Calculated properties

compound, case, theory, remark, result
reaction Si2H6* + Cl* -> SiH3SiH2* + HCl* on silicon-terminated Mo3Si(110) precovered with 8.9 Cl/nm², supercell area of 1.35 nm², RPBE//rev-vdW-DF2, "the layer rearranges into a higher form than its reference, and a lower one may exist; the barrier may be too high, as the path starts above the reactants' lowest state; the surface itself rearranges", reverse activation barrier from the separately adsorbed products 1.89 eV
decomposition of SiH3CH3* to SiH2CH3* + H* over Co/Si-terminated CoSi(100) in the presence of preadsorbed atomic chlorine (8.5 atoms/nm²), supercell area of 1.17 nm², RPBE//rev-vdW-DF2, "the surface itself rearranges; the layer rearranges into a higher form than its reference, and a lower one may exist", reverse activation barrier from the separately adsorbed products 0.62 eV
elementary step SiH2Cl2* → SiH2Cl* + Cl* on the Si termination of NiSi2(111) at 15.6 nm⁻² Ni precoverage, supercell area of 1.15 nm², RPBE//rev-vdW-DF2, -, reverse activation barrier from the separately adsorbed products 0.46 eV; energy of the transition state relative to the gas-phase reactant -0.44 eV
"SiHCl3(ads) → SiHCl2(ads) + Cl(ads) on MoSi2(112) (tetragonal, Si termination, F precoverage 14.5 nm⁻²)", supercell area of 1.24 nm², rev-vdW-DF2, "this method missed its lab check on clean surfaces' barriers; the surface itself rearranges; the layer rearranges into a higher form than its reference, and a lower one may exist; an adsorbed state may be short-lived; the layer has a lower arrangement that the search missed; may include a further rebuilding of the surface", reverse activation barrier from the separately adsorbed products 2.49 eV
the reaction N2H4* → NH2NH* + H* on Mo(321) precovered with 3.0 (CH3)3CN per nm², 1.67 nm² cell, optB88-vdW//rev-vdW-DF2, the same calculation in rev-vdW-DF2 missed its lab check on clean surfaces' barriers; the layer rearranges into a lower form than its reference; the layer has a lower arrangement that the search missed; the search may have missed a lower arrangement of the layer, reverse activation barrier from the separately adsorbed products 1.76 eV
"SiF4* dissociation to SiF3* + F* over F-precovered (9.6 nm⁻²), Si-terminated tetragonal WSi2(112)", supercell area of 1.24 nm², r2SCAN+rVV10//rev-vdW-DF2, "the same calculation in rev-vdW-DF2 missed its lab check on clean surfaces' barriers; the surface itself rearranges; the layer rearranges into a higher form than its reference, and a lower one may exist; an adsorbed state may be short-lived; may include a further rebuilding of the surface", reverse activation barrier from the separately adsorbed products 1.39 eV
the reaction SiH3Cl* → SiH2Cl* + H* on Si-terminated C54-TiSi2(111) precovered with 4.4 CH3CH(CH3)O per nm², 1.36 nm² cell, RPBE//rev-vdW-DF2, "the surface itself rearranges; the layer rearranges into a higher form than its reference, and a lower one may exist; the layer has a lower arrangement that the search missed; counts from the reactant's rearranged layer; the top may be too high, as its layer is in a higher form than the reactant's; the search may have missed a lower arrangement of the layer", reverse activation barrier from the separately adsorbed products 0.08 eV
reaction CH3CH2OH* → CH3CHOH* + H* on Ru(0001) precovered with 1.3 COD per nm², "1.59 nm² cell, cod: 1,5-cyclooctadiene", RPBE//rev-vdW-DF2, -, reverse activation barrier from the separately adsorbed products 0.78 eV
the reaction cyclo[CH(O)CHCHCHCH]* → (Cp)* + O* on Rh(111) precovered with 9.9 O per nm², 1.01 nm² cell, r2SCAN+rVV10//rev-vdW-DF2, "the same calculation in rev-vdW-DF2 missed its lab check on clean surfaces' barriers; the layer rearranges into a higher form than its reference, and a lower one may exist; the search may have missed a lower arrangement of the layer; the slab's lower magnetic state isn't used", reverse activation barrier from the separately adsorbed products 1.98 eV
the reaction HI* → H* + I* on Ni/Si-terminated NiSi(111) precovered with 6.0 I per nm², 1.16 nm² cell, optB88-vdW//rev-vdW-DF2, "the same calculation in rev-vdW-DF2 missed its lab check on clean surfaces' barriers; the surface itself rearranges; the layer rearranges into a higher form than its reference, and a lower one may exist", reverse activation barrier from the separately adsorbed products 1.11 eV
reaction Ir(MeCp)(cod)* → Ir(cyclo[CCH2CH2CHCHCH2CH2CH])(MeCp)* + H* on Ir(111) precovered with 3.7 N per nm², "1.61 nm² cell, cod: 1,5-cyclooctadiene", optB88-vdW//rev-vdW-DF2, "the same calculation in rev-vdW-DF2 missed its lab check on clean surfaces' barriers; an adsorbate's ring lies on the surface, and has nearly left its metal", reverse activation barrier from the separately adsorbed products 2.40 eV
"elementary step SiH3CH3* → SiH2CH3* + H* on RuSi(110) (CsCl structure, Ru/Si termination) precovered with 7.2 Cl nm⁻²", supercell area of 0.97 nm², rev-vdW-DF2, "this method missed its lab check on clean surfaces' barriers; the surface itself rearranges; the layer rearranges into a higher form than its reference, and a lower one may exist", "reverse activation barrier from the separately adsorbed products 0.45 eV; energy of the transition state relative to the gas-phase reactant -0.46 eV; energy of the transition state less that on the clean surface, both relative to the gas 0.83 eV"